DFT results

compound & symmetry & case & observed & theory & remark & strong optical absorption onset E_onset at 10 μm⁻¹ [eV] & 589 nm reflectivity [%] & refractive index at 589 nm & extinction coefficient k at 589 nm & refractive index at 193 nm & extinction coefficient k at 193 nm \\
\hline
Rh₄P₄Se₃S & R3 & - & - & GGA-PBEsol & - & 1.709 & 51.88 & 5.427 & 1.952 & 1.275 & 2.049 \\
Zn₄STeSe₂ & Pm & - & - & GGA-PBEsol & - & 2.758 & 26.30 & 3.093 & 0.190 & 1.780 & 2.069 \\
BaSiN₂ & I4̄2d & - & - & TASK & - & 3.987 & 14.65 & 2.240 & 0.000 & 2.492 & 0.823 \\
Mn₃WO₆ & R3̄ & Mo replacing W (site 1 of 2), 1 in every 4 substituted & - & GGA-PBEsol & not the ground state & 0.698 & 16.22 & 1.989 & 0.750 & 2.030 & 1.352 \\
Ag₂Ga₂SSe₃ & C2 & - & - & r²SCAN & - & 2.471 & 25.70 & 3.034 & 0.249 & 2.315 & 1.829 \\
Ga₅AlN₅As & P3 & In replacing Ga (site 3 of 3), x_In = 6.67% & - & DFT-LDA & - & 3.002 & 23.86 & 2.903 & 0.131 & 2.371 & 1.790 \\
Ag₂CdSnTe₃Se & Cm & - & - & r²SCAN & - & 1.315 & 25.66 & 2.782 & 0.816 & 1.643 & 1.967 \\
BaN₃Cl & P2₁/m & - & - & HSE & - & 5.858 & 8.883 & 1.849 & 0.000 & 2.648 & 0.855 \\
V₂Se₃SH₂ & Pm & - & - & r²SCAN+D3(BJ) & - & 1.955 & 48.99 & 5.481 & 0.987 & 1.042 & 1.779 \\
wurtzite SiC & - & - & refractive index = 2.6686 (2H, at 500 nm) & MGGAC & - & 5.764 & 18.43 & 2.505 & 0.000 & 3.689 & 0.608 \\
chalcopyrite CdGeP2 & I-42d & - & refractive index = 3.15 (chalcopyrite, at 10600 nm) & TPSSh & - & 2.430 & 34.35 & 3.823 & 0.177 & 1.823 & 2.597 \\
Cd₂ZrO₄ & P4₃22 & - & - & HSE & - & 4.444 & 11.43 & 2.022 & 0.000 & 2.415 & 0.751 \\